Computed values

Calculations on BeOHF in Pmn2$_{1}$ with DFT-HSE06 yield a calculated band gap of 9.46 eV. With G0W0 with spin-orbit coupling, we obtain for SnCsI$_{2}$Cl in Pnma a calculated band gap of 3.76 eV. With DFT-HSE06, we obtain for AgI$_{2}$Cl in Cmc2$_{1}$ a calculated band gap of 1.66 eV. Calculations on ZrSe$_{2}$O$_{6}$ in P$\bar{3}$ with DFT-HSE06 yield a calculated band gap of 5.12 eV.